Crystal, Symmetry, Theory, Result
Mg2Rh5GeSi2, P4/mbm, r²SCAN, N_4d(E_F) of Rh in states/(eV·Rh atom) 0.29; N_4s(E_F) of Ge in states/(eV·Ge atom) 0.040; N_4p(E_F) of Ge in states/(eV·Ge atom) 0.29; N_3p(E_F) of Si in states/(eV·Si atom) 0.13
Pd2Pt8Zn, C2/m, r²SCAN, N_4d(E_F) of Pd in states/(eV·Pd atom) 1.20; N_5d(E_F) of Pt in states/(eV·Pt atom) 1.20; N_3d(E_F) of Zn in states/(eV·Zn atom) 0.011
LaPdTl, P-62m, r²SCAN, N_5d(E_F) of La in states/(eV·La atom) 0.86; N_4f(E_F) of La in states/(eV·La atom) 0.12; N_4d(E_F) of Pd in states/(eV·Pd atom) 0.17; N_6s(E_F) of Tl in states/(eV·Tl atom) 0.036; N_6p(E_F) of Tl in states/(eV·Tl atom) 0.80
monoclinic Au2 Ca6 P1, P2_1/c, r²SCAN, N_3d(E_F) of Ca in states/(eV·Ca atom) 0.33; N_5d(E_F) of Au in states/(eV·Au atom) 0.020; N_3p(E_F) of P in states/(eV·P atom) 0.16
Y4Pd3Ag, Pmm2, r²SCAN, N_4d(E_F) of Y in states/(eV·Y atom) 0.86; N_4d(E_F) of Pd in states/(eV·Pd atom) 0.10; N_4d(E_F) of Ag in states/(eV·Ag atom) 0.039
orthorhombic Ag4 Ga1 Zn1, Pnma, r²SCAN, N_4d(E_F) of Ag in states/(eV·Ag atom) 0.038; N_3d(E_F) of Zn in states/(eV·Zn atom) 0.004; N_4s(E_F) of Ga in states/(eV·Ga atom) 0.085; N_4p(E_F) of Ga in states/(eV·Ga atom) 0.37
rhombohedral Fe4 Ga1 Ru8 Si3, R-3m, r²SCAN, N_3d(E_F) of Fe in states/(eV·Fe atom) 0.36; N_4d(E_F) of Ru in states/(eV·Ru atom) 1.02; N_4s(E_F) of Ga in states/(eV·Ga atom) 0.019; N_4p(E_F) of Ga in states/(eV·Ga atom) 0.071; N_3p(E_F) of Si in states/(eV·Si atom) 0.067
LaPdAl, P-62m, r²SCAN, N_5d(E_F) of La in states/(eV·La atom) 0.78; N_4f(E_F) of La in states/(eV·La atom) 0.13; N_4d(E_F) of Pd in states/(eV·Pd atom) 0.21; N_3p(E_F) of Al in states/(eV·Al atom) 0.74
VRu, P2/m, r²SCAN, N_3d(E_F) of V in states/(eV·V atom) 0.57; N_4d(E_F) of Ru in states/(eV·Ru atom) 0.26
TaPdPtCu, I-4m2, r²SCAN, N_5d(E_F) of Ta in states/(eV·Ta atom) 0.94; N_4d(E_F) of Pd in states/(eV·Pd atom) 0.16; N_5d(E_F) of Pt in states/(eV·Pt atom) 0.16; N_3d(E_F) of Cu in states/(eV·Cu atom) 0.052
LiGdSi2, Pnma, r²SCAN, N_5d(E_F) of Gd in states/(eV·Gd atom) 0.59; N_4f(E_F) of Gd in states/(eV·Gd atom) 0.034; N_3p(E_F) of Si in states/(eV·Si atom) 0.20
orthorhombic Ge3 La2 Pd1, Fmmm, r²SCAN, N_5d(E_F) of La in states/(eV·La atom) 0.99; N_4f(E_F) of La in states/(eV·La atom) 0.087; N_4d(E_F) of Pd in states/(eV·Pd atom) 0.24; N_4s(E_F) of Ge in states/(eV·Ge atom) 0.013; N_4p(E_F) of Ge in states/(eV·Ge atom) 0.27
tetragonal Ge1 Rh4 Sn1 Zn2, P4/mmm, r²SCAN, N_4d(E_F) of Rh in states/(eV·Rh atom) 0.38; N_3d(E_F) of Zn in states/(eV·Zn atom) 0.009; N_5s(E_F) of Sn in states/(eV·Sn atom) 0.033; N_5p(E_F) of Sn in states/(eV·Sn atom) 0.23; N_4s(E_F) of Ge in states/(eV·Ge atom) 0.056; N_4p(E_F) of Ge in states/(eV·Ge atom) 0.18
tetragonal Pt9 Sb2 Sc1, P4/mmm, r²SCAN, N_3d(E_F) of Sc in states/(eV·Sc atom) 0.16; N_5d(E_F) of Pt in states/(eV·Pt atom) 0.37; N_5s(E_F) of Sb in states/(eV·Sb atom) 0.067; N_5p(E_F) of Sb in states/(eV·Sb atom) 0.53
orthorhombic Au1 C1 Hf3, Cmcm, r²SCAN, N_5d(E_F) of Hf in states/(eV·Hf atom) 0.57; N_5d(E_F) of Au in states/(eV·Au atom) 0.10; N_2p(E_F) of C in states/(eV·C atom) 0.060
orthorhombic Mo3 V1 W2, Cmmm, r²SCAN, N_3d(E_F) of V in states/(eV·V atom) 0.61; N_5d(E_F) of W in states/(eV·W atom) 0.30; N_4d(E_F) of Mo in states/(eV·Mo atom) 0.34
Hf3ZnAl3, C2/m, r²SCAN, N_5d(E_F) of Hf in states/(eV·Hf atom) 0.78; N_3d(E_F) of Zn in states/(eV·Zn atom) 0.018; N_3p(E_F) of Al in states/(eV·Al atom) 0.18
monoclinic K3 La2 S6 Th1, C2/m, r²SCAN+rVV10, N_5d(E_F) of La in states/(eV·La atom) 0.90; N_4f(E_F) of La in states/(eV·La atom) 0.097; N_6d(E_F) of Th in states/(eV·Th atom) 1.37; N_5f(E_F) of Th in states/(eV·Th atom) 0.35; N_3p(E_F) of S in states/(eV·S atom) 0.074
hexagonal Hf1 Pd1 Zn1, P-62m, r²SCAN, N_5d(E_F) of Hf in states/(eV·Hf atom) 0.92; N_4d(E_F) of Pd in states/(eV·Pd atom) 0.15; N_3d(E_F) of Zn in states/(eV·Zn atom) 0.010
tetragonal C1 Nb2 Ni2 Ti2, I-4m2, r²SCAN, N_3d(E_F) of Ti in states/(eV·Ti atom) 0.95; N_4d(E_F) of Nb in states/(eV·Nb atom) 1.08; N_3d(E_F) of Ni in states/(eV·Ni atom) 0.71; N_2p(E_F) of C in states/(eV·C atom) 0.088
rhombohedral C2 U1 Y1, R-3m, r²SCAN, N_4d(E_F) of Y in states/(eV·Y atom) 0.17; N_6d(E_F) of U in states/(eV·U atom) 0.066; N_5f(E_F) of U in states/(eV·U atom) 1.06; N_2p(E_F) of C in states/(eV·C atom) 0.059
monoclinic Ga3 In6 Zn1, P2_1/c, r²SCAN, N_3d(E_F) of Zn in states/(eV·Zn atom) 0.011; N_5s(E_F) of In in states/(eV·In atom) 0.099; N_5p(E_F) of In in states/(eV·In atom) 0.28; N_4s(E_F) of Ga in states/(eV·Ga atom) 0.078; N_4p(E_F) of Ga in states/(eV·Ga atom) 0.29
orthorhombic Ga4 Ni1 Ru1 Y2, Amm2, r²SCAN, N_4d(E_F) of Y in states/(eV·Y atom) 0.81; N_3d(E_F) of Ni in states/(eV·Ni atom) 0.51; N_4d(E_F) of Ru in states/(eV·Ru atom) 0.96; N_4s(E_F) of Ga in states/(eV·Ga atom) 0.052; N_4p(E_F) of Ga in states/(eV·Ga atom) 0.44
monoclinic Mg3 Pd2 Y2, C2/m, r²SCAN, N_4d(E_F) of Y in states/(eV·Y atom) 0.94; N_4d(E_F) of Pd in states/(eV·Pd atom) 0.11
monoclinic Ag1 Au2 Pt1 Sn6, P2_1/c, r²SCAN, N_5d(E_F) of Pt in states/(eV·Pt atom) 0.18; N_4d(E_F) of Ag in states/(eV·Ag atom) 0.057; N_5d(E_F) of Au in states/(eV·Au atom) 0.083; N_5s(E_F) of Sn in states/(eV·Sn atom) 0.069; N_5p(E_F) of Sn in states/(eV·Sn atom) 0.41
cubic Co1 Pt1 Sc1 Sn1, F-43m, r²SCAN, N_3d(E_F) of Sc in states/(eV·Sc atom) 0.35; N_3d(E_F) of Co in states/(eV·Co atom) 0.081; N_5d(E_F) of Pt in states/(eV·Pt atom) 0.16; N_5s(E_F) of Sn in states/(eV·Sn atom) 0.014; N_5p(E_F) of Sn in states/(eV·Sn atom) 0.14
cubic Mg1 Pd2 Sn1, Fm-3m, r²SCAN, N_4d(E_F) of Pd in states/(eV·Pd atom) 0.22; N_5s(E_F) of Sn in states/(eV·Sn atom) 0.080; N_5p(E_F) of Sn in states/(eV·Sn atom) 0.54
monoclinic As4 K2 Sn1 Zn3, Cm, r²SCAN+rVV10, N_3d(E_F) of Zn in states/(eV·Zn atom) 0.001; N_5s(E_F) of Sn in states/(eV·Sn atom) 0.006; N_5p(E_F) of Sn in states/(eV·Sn atom) 0.002; N_4s(E_F) of As in states/(eV·As atom) 0.001; N_4p(E_F) of As in states/(eV·As atom) 0.024
tetragonal Au1 Sr2 Zn7, P-4m2, r²SCAN, N_4d(E_F) of Sr in states/(eV·Sr atom) 0.96; N_5d(E_F) of Au in states/(eV·Au atom) 0.065; N_3d(E_F) of Zn in states/(eV·Zn atom) 0.007
Ba2Zn3Al, Cm, r²SCAN, N_5d(E_F) of Ba in states/(eV·Ba atom) 1.06; N_3d(E_F) of Zn in states/(eV·Zn atom) 0.008; N_3p(E_F) of Al in states/(eV·Al atom) 0.71
tetragonal Ag1 Al8, I4/mmm, r²SCAN, N_4d(E_F) of Ag in states/(eV·Ag atom) 0.064; N_3p(E_F) of Al in states/(eV·Al atom) 0.23
tetragonal Al2 Pt9 Sc1, P4/mmm, r²SCAN, N_3d(E_F) of Sc in states/(eV·Sc atom) 0.14; N_5d(E_F) of Pt in states/(eV·Pt atom) 0.75; N_3p(E_F) of Al in states/(eV·Al atom) 0.061